Relaxed structures from a DFT study of V on Al's site at the threading screw (c-type) dislocation in AlN (P63mc)

They can include metastable forms and reference structures, such as a clean host or a free molecule. Learned potentials proposed many of the starting structures, and made any amorphous part.

The defect in the dipole's cell (Al335N336V, charge +2), relaxed in r2SCAN:
672
Lattice="17.0646 -18.8737 2.4891 20.2065 18.8737 -2.4891 0 0 9.9566" pbc="T T T"
N 26.642 11.685 -1.417
N 17.374 11.673 -1.336
N 15.833 14.33 -1.333
N 20.455 11.696 -1.21
N 23.549 11.698 -1.237
N 18.9 14.41 -1.115
N 22 14.407 -1.059
Al 14.229 9.877 -1.022
Al 26.67 9.889 -0.868
Al 15.801 7.216 -0.822
Al 17.351 9.878 -0.767
Al 15.796 12.532 -0.833
N 20.438 17.113 -0.814
Al 25.108 7.207 -0.729
Al 20.451 9.89 -0.653
Al 23.557 9.896 -0.686
Al 25.117 12.584 -0.678
Al 18.899 7.189 -0.641
Al 22.003 7.197 -0.609
Al 18.898 12.585 -0.632
Al 22.006 12.589 -0.579
Al 17.347 4.501 -0.549
Al 23.557 4.507 -0.489
Al 17.337 15.274 -0.537
Al 20.449 4.499 -0.45
Al 20.451 15.281 -0.404
Al 18.902 1.809 -0.217
Al 22.005 1.811 -0.194
N 31.09 1.759 -0.059
N 4.912 4.511 -0.115
Al 1.798 0.888 0.073
Al 4.895 0.887 0.079
Al 35.952 0.883 0.112
N 7.98 4.617 0.092
Al 14.123 -0.923 0.202
Al 23.531 -0.878 0.155
Al 7.938 0.93 0.243
Al 32.752 0.903 0.221
N 9.334 2.075 0.168
N 32.799 4.487 0.191
Al 26.583 -0.892 0.37
N 9.598 7.208 0.403
Al 15.77 -3.579 0.499
Al 6.453 3.597 0.474
N 11.067 -4.499 0.599
Al 25.071 -3.592 0.567
N 11.16 4.502 0.587
N 11.154 9.894 0.55
N 29.763 -4.501 0.691
Al 11.064 1.497 0.671
N 29.683 4.485 0.698
Al 12.668 -3.527 0.825
Al 29.716 -1.457 0.754
Al 7.978 6.347 0.806
N 12.71 7.202 0.761
Al 26.603 -6.338 0.913
Al 31.289 3.516 0.881
Al 9.447 3.77 0.878
N 28.186 7.191 0.895
N 14.257 9.897 0.879
Al 28.084 -3.736 1.002
N 31.463 -1.958 1.019
N 12.876 1.958 1.038
N 26.632 9.879 1.032
N 7.975 -4.483 1.052
N 14.284 4.55 1.099
N 15.818 7.207 1.079
N 17.36 9.898 1.131
N 15.803 12.599 1.062
Al 11.132 -6.28 1.179
N 9.56 -1.734 1.216
N 26.613 4.501 1.172
Al 11.117 6.298 1.167
N 25.077 7.195 1.166
N 20.448 9.898 1.248
N 23.538 9.9 1.214
N 25.088 12.599 1.224
Al 9.573 -8.983 1.322
Al 29.733 -6.317 1.278
N 4.897 -4.472 1.34
Al 29.78 6.29 1.29
N 18.902 7.181 1.259
N 21.993 7.187 1.292
Al 12.671 8.99 1.32
N 18.9 12.611 1.268
N 21.994 12.606 1.32
N 28.11 1.795 1.43
N 17.349 4.471 1.351
N 23.54 4.48 1.412
N 17.344 15.321 1.356
Al 9.564 -3.614 1.507
N 6.425 -1.771 1.52
N 20.445 4.473 1.451
Al 28.222 8.992 1.474
Al 14.225 11.676 1.473
N 20.444 15.308 1.494
Al 8.016 -6.294 1.55
Al 31.319 -3.685 1.593
N 34.379 -1.737 1.602
N 15.774 1.745 1.585
N 25.064 1.778 1.629
Al 12.704 3.676 1.559
Al 14.236 6.338 1.577
Al 15.788 8.999 1.621
N 3.342 -1.765 1.657
N 18.886 1.767 1.684
N 21.99 1.771 1.708
Al 28.192 3.696 1.693
Al 26.652 6.328 1.667
Al 25.101 8.997 1.728
Al 17.344 11.681 1.741
Al 26.651 11.659 1.666
Al 15.781 14.374 1.717
Al 17.334 6.293 1.818
Al 18.894 8.986 1.801
Al 21.998 8.995 1.84
Al 23.552 11.691 1.841
Al 6.467 -3.605 1.91
Al 15.772 3.603 1.919
Al 20.442 6.294 1.924
Al 23.547 6.305 1.882
Al 20.446 11.689 1.866
N 17.312 -0.931 2.001
N 20.44 -0.923 2.003
N 1.791 0.928 1.973
N 4.896 0.934 1.985
N 35.94 0.936 2.005
Al 25.093 3.625 2.01
Al 18.886 14.385 1.962
Al 22 14.383 2.018
Al 3.356 -3.596 2.066
N 14.101 -0.978 2.123
N 23.555 -0.924 2.06
N 7.943 0.943 2.108
N 32.728 0.995 2.139
Al 18.882 3.599 2.088
Al 21.988 3.606 2.116
Al 7.882 -0.884 2.216
N 26.622 -0.918 2.241
Al 32.784 -0.923 2.217
Al 10.672 -0.718 2.199
Al 29.338 0.756 2.235
Al 14.137 0.944 2.191
N 18.862 -14.373 2.32
N 18.879 -3.609 2.272
N 21.996 -3.606 2.301
Al 4.891 -0.907 2.326
Al 17.317 0.908 2.346
Al 20.439 17.072 2.258
N 15.732 -14.375 2.408
N 20.434 -6.29 2.45
N 15.757 -3.618 2.394
Al 1.796 -0.905 2.36
Al 35.954 -0.903 2.352
Al 20.427 0.911 2.391
Al 23.516 0.917 2.404
Al 26.509 0.917 2.371
N 10.975 0.998 2.432
N 6.471 3.624 2.38
N 17.31 -11.686 2.506
N 20.425 -11.675 2.48
N 18.874 -8.987 2.52
N 17.321 -6.298 2.496
N 25.107 -3.604 2.469
N 29.637 -0.969 2.523
N 23.524 -11.642 2.604
N 15.763 -9.002 2.63
N 21.983 -8.972 2.558
N 23.551 -6.292 2.555
N 14.19 -11.683 2.684
N 25.103 -8.985 2.744
N 14.208 -6.339 2.692
N 12.639 -3.681 2.73
Al 15.745 -1.768 2.734
Al 18.873 -1.781 2.679
Al 21.983 -1.781 2.71
Al 3.353 1.786 2.662
N 9.552 3.698 2.737
N 8.024 6.328 2.706
Al 20.419 -15.291 2.844
N 26.655 -6.302 2.813
Al 6.434 1.788 2.767
Al 34.408 1.786 2.752
N 31.288 3.704 2.774
Al 17.314 -15.29 2.859
N 12.639 -8.993 2.884
Al 20.429 -4.477 2.928
N 28.183 -3.628 2.883
Al 25.076 -1.779 2.854
Al 14.204 -15.29 3.022
Al 18.875 -12.593 3.025
N 11.068 -11.683 2.995
Al 17.329 -4.478 2.974
Al 23.529 -4.481 3.028
Al 9.492 1.851 3.04
Al 4.907 4.488 2.96
Al 15.772 -12.591 3.124
Al 21.97 -12.585 3.076
Al 17.333 -9.895 3.141
Al 20.427 -9.885 3.108
Al 18.881 -7.183 3.075
Al 21.975 -7.176 3.109
N 11.083 -6.301 3.079
N 11.159 6.278 3.068
Al 23.514 -9.869 3.227
N 9.532 -8.989 3.22
Al 15.79 -7.203 3.194
N 29.774 -6.277 3.176
Al 14.243 -4.537 3.178
Al 28.168 -1.798 3.189
Al 7.976 4.522 3.223
Al 32.9 4.554 3.236
N 29.737 6.306 3.19
N 12.709 8.972 3.221
Al 14.228 -9.888 3.32
Al 25.07 -7.194 3.293
Al 26.598 -4.508 3.322
Al 12.728 -1.957 3.316
Al 31.426 1.988 3.331
Al 12.665 -12.586 3.37
N 9.422 -3.722 3.377
N 28.191 8.993 3.374
N 14.265 11.669 3.371
Al 26.63 -9.882 3.48
Al 12.679 -7.197 3.476
N 7.955 -6.328 3.451
N 31.298 -3.526 3.497
N 12.673 3.522 3.456
N 28.083 3.749 3.543
N 14.252 6.271 3.471
Al 9.564 7.188 3.474
N 15.811 8.974 3.519
Al 11.122 -9.89 3.623
Al 28.182 -7.195 3.597
N 26.607 6.339 3.565
N 25.079 9 3.628
Al 11.12 9.876 3.63
N 17.372 11.673 3.637
N 26.633 11.674 3.567
N 15.844 14.362 3.603
Al 11.1 -4.508 3.664
Al 11.074 4.493 3.684
N 17.352 6.266 3.717
N 18.909 8.973 3.7
N 21.997 8.986 3.741
N 23.545 11.703 3.742
Al 9.567 -7.202 3.837
Al 29.714 -4.51 3.769
N 6.424 -3.574 3.819
N 10.964 -1.374 3.796
N 29.646 1.417 3.81
N 15.792 3.561 3.81
Al 29.774 4.538 3.781
N 20.449 6.272 3.824
N 23.538 6.281 3.784
N 20.454 11.694 3.768
N 25.082 3.583 3.916
Al 12.662 7.182 3.851
N 18.904 14.402 3.865
N 22.004 14.409 3.919
N 3.334 -3.569 3.966
N 18.893 3.571 3.986
N 21.991 3.573 4.015
Al 28.218 7.217 3.966
Al 14.227 9.869 3.959
N 7.901 -0.866 4.063
N 32.751 -0.855 4.141
N 14.131 0.865 4.106
Al 26.661 9.886 4.115
Al 15.8 12.547 4.126
Al 7.965 -4.589 4.168
Al 9.286 -2.052 4.201
Al 31.134 -1.791 4.244
N 4.875 -0.874 4.225
N 35.937 -0.871 4.246
N 17.319 0.876 4.239
N 26.585 0.897 4.226
Al 14.199 4.482 4.152
Al 15.777 7.183 4.156
Al 17.343 9.872 4.208
N 20.456 17.11 4.159
N 1.784 -0.875 4.26
N 20.441 0.881 4.29
N 23.541 0.884 4.304
Al 12.46 1.761 4.26
Al 27.977 2.072 4.335
Al 26.605 4.615 4.285
Al 18.886 7.185 4.335
Al 25.086 7.231 4.253
Al 20.445 9.889 4.325
Al 23.549 9.904 4.293
Al 18.898 12.579 4.346
Al 25.115 12.589 4.301
Al 4.898 -4.497 4.418
Al 17.316 4.49 4.426
Al 21.991 7.199 4.371
Al 22.004 12.591 4.399
Al 17.348 15.267 4.443
Al 20.433 4.498 4.528
Al 23.536 4.513 4.49
N 15.815 -1.823 4.63
N 18.91 -1.807 4.578
N 22.035 -1.803 4.612
Al 34.357 -1.8 4.638
N 3.38 1.813 4.562
Al 15.711 1.8 4.605
N 34.474 1.837 4.642
Al 20.457 15.279 4.572
N 20.423 -15.258 4.745
Al 3.343 -1.804 4.74
Al 6.429 -1.805 4.656
N 6.517 1.811 4.668
N 17.307 -15.256 4.758
N 20.455 -4.492 4.829
N 25.198 -1.795 4.759
Al 18.866 1.806 4.754
Al 21.98 1.813 4.792
Al 25.067 1.833 4.76
N 14.188 -15.244 4.915
N 18.876 -12.574 4.925
N 17.34 -4.503 4.873
N 23.582 -4.489 4.931
N 9.702 1.856 4.898
N 4.939 4.501 4.863
N 15.759 -12.569 5.023
N 21.986 -12.567 4.976
N 17.331 -9.892 5.041
N 20.438 -9.878 5.009
N 18.89 -7.19 4.976
N 22.003 -7.18 5.01
N 23.545 -9.87 5.126
N 15.792 -7.223 5.092
N 14.271 -4.612 5.074
N 12.915 -2.072 5.149
N 28.478 -1.759 5.145
Al 17.355 -0.883 5.073
Al 20.454 -0.882 5.08
Al 23.574 -0.874 5.137
Al 1.826 0.888 5.052
Al 4.936 0.884 5.069
Al 36.014 0.889 5.08
N 8.059 4.515 5.114
N 32.921 4.639 5.135
Al 17.315 -17.084 5.16
N 14.211 -9.872 5.218
N 25.115 -7.193 5.191
N 26.696 -4.499 5.212
Al 14.31 -0.927 5.227
Al 8.13 0.924 5.173
N 31.636 2.135 5.15
N 12.651 -12.528 5.258
Al 26.754 -0.871 5.291
Al 32.996 0.954 5.259
Al 18.875 -14.39 5.397
N 26.667 -9.887 5.378
N 12.65 -7.201 5.378
Al 18.894 -3.576 5.351
Al 21.998 -3.576 5.379
N 9.611 7.192 5.371
Al 15.777 -14.385 5.486
N 11.09 -9.882 5.523
N 28.231 -7.203 5.495
Al 20.437 -6.274 5.528
Al 15.796 -3.594 5.46
Al 6.479 3.58 5.469
N 11.155 9.876 5.529
Al 17.335 -11.691 5.584
Al 20.427 -11.685 5.558
Al 18.885 -8.983 5.597
Al 21.977 -8.974 5.638
Al 17.343 -6.283 5.57
Al 23.538 -6.279 5.635
N 11.088 -4.498 5.564
Al 25.103 -3.578 5.561
Al 11.184 -1.498 5.649
Al 29.973 1.491 5.575
N 11.181 4.498 5.578
Al 23.513 -11.67 5.691
Al 15.799 -8.997 5.709
N 9.537 -7.196 5.738
N 29.809 -4.523 5.665
N 29.76 4.514 5.673
N 12.707 7.186 5.748
Al 14.239 -11.664 5.757
Al 25.08 -8.99 5.821
Al 14.27 -6.344 5.784
Al 9.581 3.525 5.801
Al 8.017 6.29 5.777
Al 26.637 -6.304 5.885
Al 12.801 -3.768 5.859
Al 28.212 -3.592 5.917
Al 31.475 3.796 5.929
N 28.192 7.206 5.867
N 14.26 9.875 5.857
Al 12.681 -8.986 5.962
N 9.372 -1.955 6.014
N 14.272 4.481 6.035
N 26.644 9.901 6.014
N 15.837 12.541 6.025
Al 11.13 -11.665 6.08
Al 11.13 -6.295 6.144
N 7.963 -4.547 6.072
N 15.813 7.183 6.052
N 17.368 9.873 6.107
N 31.356 -1.818 6.25
N 12.688 1.733 6.2
N 28.211 1.899 6.181
N 26.64 4.528 6.185
Al 11.114 6.277 6.158
N 18.906 7.175 6.236
N 25.087 7.204 6.153
N 20.453 9.893 6.226
N 23.544 9.905 6.193
N 18.91 12.6 6.248
N 25.101 12.61 6.2
Al 9.575 -8.982 6.298
Al 29.735 -6.32 6.268
N 4.896 -4.466 6.318
N 17.351 4.472 6.329
Al 29.788 6.319 6.261
N 21.999 7.184 6.272
Al 12.673 8.974 6.3
N 22.002 12.607 6.299
N 20.455 4.47 6.43
N 23.558 4.472 6.391
Al 14.238 11.653 6.442
N 17.361 15.303 6.351
Al 9.542 -3.674 6.535
N 34.427 -1.766 6.538
N 15.824 1.773 6.509
Al 12.683 3.612 6.489
Al 14.231 6.291 6.531
Al 28.229 9.005 6.452
N 20.459 15.307 6.471
Al 8.01 -6.333 6.553
Al 31.321 -3.714 6.554
N 3.36 -1.762 6.642
N 6.473 -1.742 6.553
Al 28.232 3.674 6.632
Al 15.789 8.978 6.595
Al 26.675 11.693 6.644
N 18.908 1.769 6.656
N 22.022 1.769 6.692
N 25.16 1.756 6.655
Al 26.667 6.343 6.659
Al 25.11 9.009 6.708
Al 17.362 11.649 6.72
Al 15.841 14.275 6.722
V 29.841 -1 6.825
Al 17.338 6.29 6.796
Al 18.902 8.977 6.78
Al 22.005 8.994 6.819
Al 20.457 11.685 6.846
Al 23.564 11.696 6.819
Al 6.473 -3.599 6.889
Al 15.78 3.606 6.897
Al 20.449 6.291 6.902
Al 23.557 6.302 6.859
Al 18.909 14.375 6.942
Al 3.361 -3.593 7.048
N 17.357 -0.93 6.979
N 20.466 -0.921 6.981
N 23.592 -0.923 7.032
N 1.821 0.929 6.953
N 4.942 0.935 6.964
N 35.995 0.936 6.985
Al 25.122 3.621 6.991
Al 22.015 14.384 6.996
N 17.336 -17.056 7.057
N 14.307 -0.942 7.093
N 30.313 0.587 7.091
N 8.151 0.98 7.093
N 32.982 0.954 7.115
Al 18.891 3.6 7.062
Al 22.003 3.604 7.096
N 26.795 -0.955 7.2
Al 8.108 -0.941 7.161
Al 32.966 -0.866 7.223
Al 11.578 0.714 7.181
Al 14.367 0.884 7.202
Al 20.467 17.072 7.241
N 18.883 -14.371 7.298
N 18.895 -3.608 7.251
N 22.009 -3.605 7.278
Al 1.815 -0.904 7.34
Al 4.929 -0.904 7.309
Al 35.987 -0.904 7.326
Al 17.357 0.911 7.32
Al 26.776 0.971 7.29
N 15.773 -14.357 7.385
N 20.442 -6.292 7.428
N 15.78 -3.62 7.366
N 11.273 -1.003 7.414
Al 20.453 0.912 7.367
Al 23.572 0.918 7.379
N 6.492 3.621 7.364
N 17.327 -11.678 7.484
N 20.439 -11.679 7.46
N 18.883 -8.986 7.498
N 21.993 -8.982 7.538
N 17.332 -6.298 7.471
N 23.556 -6.294 7.535
N 25.123 -3.606 7.456
N 23.548 -11.675 7.588
N 15.777 -8.986 7.609
Al 3.38 1.786 7.637
N 14.227 -11.634 7.657
N 25.104 -9.003 7.718
N 14.226 -6.323 7.685
N 12.696 -3.697 7.718
Al 18.9 -1.78 7.661
Al 22.005 -1.779 7.686
Al 6.506 1.77 7.702
N 9.61 3.681 7.706
N 8.037 6.338 7.669
Al 17.339 -15.287 7.838
Al 20.439 -15.293 7.822
N 26.653 -6.346 7.777
N 28.201 -3.717 7.806
Al 15.816 -1.785 7.755
Al 25.113 -1.765 7.797
Al 34.486 1.797 7.778
N 31.316 3.62 7.789
N 12.647 -8.977 7.862
Al 17.343 -4.482 7.949
Al 20.439 -4.478 7.907
Al 4.919 4.481 7.942
Al 14.247 -15.261 7.983
Al 18.886 -12.592 8.004
N 11.09 -11.656 7.984
N 11.088 -6.274 8.045
Al 23.533 -4.481 8.008
Al 12.757 -1.851 8.025
Al 31.435 1.777 8.035
Al 15.789 -12.576 8.099
Al 21.982 -12.595 8.057
Al 17.341 -9.89 8.121
Al 20.433 -9.888 8.087
Al 18.888 -7.183 8.054
Al 21.98 -7.182 8.088
N 11.162 6.299 8.059
Al 23.523 -9.892 8.204
N 9.537 -8.967 8.199
Al 15.803 -7.194 8.181
N 29.775 -6.316 8.167
Al 14.272 -4.52 8.205
Al 8.004 4.535 8.152
N 29.736 6.261 8.162
N 12.71 8.984 8.199
Al 14.244 -9.86 8.302
Al 25.067 -7.215 8.267
Al 26.598 -4.565 8.262
Al 9.522 1.957 8.292
Al 32.909 4.501 8.261
N 14.263 11.674 8.343
Al 12.719 -12.508 8.359
Al 12.683 -7.183 8.45
N 7.995 -6.269 8.448
N 31.41 -3.741 8.423
N 9.574 -3.521 8.432
Al 28.022 -2.005 8.359
N 12.826 3.722 8.359
N 14.292 6.327 8.432
N 28.196 8.978 8.352
Al 26.631 -9.9 8.456
N 28.188 3.52 8.542
Al 9.565 7.192 8.457
N 15.82 8.993 8.495
Al 11.127 -9.867 8.605
Al 28.179 -7.217 8.58
N 29.838 -1.391 8.555
Al 11.147 4.507 8.644
N 26.645 6.283 8.554
N 25.093 8.987 8.606
Al 11.118 9.875 8.608
Al 11.172 -4.491 8.662
Al 29.744 -4.546 8.744
N 17.365 6.277 8.698
N 18.915 8.975 8.681
N 22.003 8.984 8.719
Al 9.584 -7.18 8.828
N 6.455 -3.558 8.78
N 11.285 1.373 8.777
N 15.823 3.575 8.806
Al 29.807 4.488 8.764
N 20.459 6.272 8.802
N 23.55 6.274 8.758
Al 12.679 7.198 8.817
N 3.353 -3.567 8.947
N 25.102 3.57 8.884
N 14.349 0.866 9.049
N 18.913 3.572 8.962
N 22.008 3.573 8.994
Al 28.232 7.199 8.955
Al 8.046 -4.48 9.126
N 8.115 -0.862 9.076
N 32.932 -0.865 9.066
Al 31.556 -2.049 9.154
Al 9.78 -1.761 9.233
N 1.808 -0.875 9.238
N 4.93 -0.872 9.202
N 35.978 -0.873 9.226
N 17.374 0.877 9.219
N 26.731 0.871 9.204
Al 12.962 2.051 9.183
Al 26.663 4.53 9.243
Al 14.281 4.589 9.152
N 20.464 0.88 9.266
N 23.572 0.877 9.272
Al 4.929 -4.486 9.394
N 3.346 1.814 9.536
Al 6.534 -1.797 9.573
N 18.881 -1.806 9.562
N 22.003 -1.806 9.585
N 6.437 1.828 9.598
Al 15.817 1.807 9.646
Al 28.173 1.939 9.552
N 17.321 -15.256 9.74
N 20.436 -15.258 9.722
Al 3.378 -1.8 9.712
N 15.738 -1.808 9.657
N 25.112 -1.806 9.696
Al 34.431 -1.804 9.656
Al 25.122 1.821 9.683
N 34.344 1.806 9.68
N 20.438 -4.493 9.807
N 14.209 -15.249 9.889
N 18.877 -12.572 9.904
N 17.314 -4.497 9.852
N 23.553 -4.499 9.907
N 12.555 -1.857 9.882
N 15.761 -12.566 10
N 21.989 -12.572 9.957
N 17.322 -9.883 10.021
N 20.433 -9.879 9.988
N 18.878 -7.187 9.955
N 21.991 -7.184 9.987
Al 17.344 -17.085 10.142
N 23.539 -9.876 10.101
N 15.765 -7.197 10.079
N 14.192 -4.515 10.096
Al 17.317 -0.881 10.062
Al 20.432 -0.882 10.059
N 14.203 -9.878 10.202
N 25.092 -7.217 10.167
N 26.625 -4.579 10.163
N 28.035 -2.008 10.192
N 12.651 -12.568 10.26
N 12.634 -7.196 10.348
Al 18.876 -3.576 10.329
Al 18.884 -14.389 10.376
N 26.663 -9.887 10.358
Al 21.978 -3.578 10.358
Al 15.784 -14.38 10.461
Al 20.429 -11.686 10.536
N 11.087 -9.893 10.503
N 28.216 -7.205 10.481
Al 20.427 -6.275 10.506
Al 17.333 -11.686 10.563
Al 18.88 -8.981 10.576
Al 21.973 -8.977 10.615
Al 17.329 -6.277 10.553
Al 23.525 -6.286 10.611
Al 14.237 -11.675 10.744
Al 23.518 -11.674 10.661
Al 15.785 -8.985 10.69
N 9.54 -7.192 10.725
Al 25.07 -9.001 10.8
Al 14.228 -6.293 10.757
Al 12.675 -8.983 10.941
Al 11.125 -11.682 11.056
N 17.29 -17.061 12.043
